First-principles data

With MACE-MPA-0 (machine-learned potential), we obtain for Ba₂RuTlO₆ (Fm3̄m) (remark: not the ground state) an incompressibility of 110 GPa.

With SevenNet-0 (machine-learned potential), we obtain for BaPbCl₄ (P4/mmm) an incompressibility of 31 GPa.

With PET-OMAD-S (machine-learned potential), we obtain for Al₃P₂As (Pmn2₁) an incompressibility of 78 GPa.

Calculations on TaWTiRu (F4̄3m) with PBEsol yield an incompressibility of 248 GPa.

Calculations on TaNb₂MoP₄ (P3m1) with PET-OMAD-S (machine-learned potential) yield an incompressibility of 189 GPa.

With PBEsol, we obtain for LiClF₆ (R3̄) (remark: doubtful: it relaxed to a cell whose proportions differ from the given one's by over 8%) an incompressibility of 8 GPa.

With PBEsol, we obtain for BaPtSe (P6₃/mmc) an incompressibility of 72 GPa.

Calculations on ordered Ca₂Ta₀.₅Nb₀.₅N₃ (C2) with PBEsol yield an incompressibility of 126 GPa.

Calculations on TaNb₂V₃Mn₆ (Cmmm) with MACE-MPA-0 (machine-learned potential) yield an incompressibility of 239 GPa.

Calculations on NbSi₂C₃ (I4̄m2) with r2SCAN yield an incompressibility of 208 GPa.

With PET-MAD-S 1.6 (machine-learned potential), we obtain for MgAs2 (I4122) an incompressibility of 38 GPa.

Calculations on Cd2SnGeN4 (I-4) with PET-MAD-S 1.6 (machine-learned potential) yield an incompressibility of 144 GPa.

With MACE-MPA-0+D3(BJ) (machine-learned potential), we obtain for Rb₂SrCd₂O₄ (C2/m) an incompressibility of 44 GPa.

Calculations on magnesium molybdate (Cmcm) with PET-OMAD-S (machine-learned potential) yield an incompressibility of 58 GPa.

Calculations on InAl4NAs4 (Imm2) with PBEsol yield an incompressibility of 80 GPa.

With PBEsol, we obtain for MnNi2 (C2/m) (remark: not the ground state) an incompressibility of 175 GPa.

Calculations on RuPtZnAl (F-43m) with HSE06 yield an incompressibility of 213 GPa.

Calculations on Cs₈AsPI₂ (C2/m) with LDA yield an incompressibility of 10 GPa.

With PET-OMat-S (machine-learned potential), we obtain for MnCrAl (P4/nmm) an incompressibility of 173 GPa.

Calculations on CaMg₃Te₄ (P4̄3m) with PBEsol yield an incompressibility of 34 GPa.

With SevenNet-0 (machine-learned potential), we obtain for KLaO₂ (P6₃/mmc) an incompressibility of 66 GPa.

Calculations on VMo₃S₂Se₆ (P3m1) with rVV10 yield an incompressibility of 50 GPa.

With LDA, we obtain for hcp metallic lead (P6₃/mmc) (started as C2/m) an incompressibility of 53 GPa. As measured, it has a bulk modulus of 46.63 GPa (hcp, high-pressure phase, extrapolated to zero pressure, diamond anvil XRD).

Calculations on WPt (P4/nmm) with PET-OMAD-S (machine-learned potential) yield an incompressibility of 280 GPa.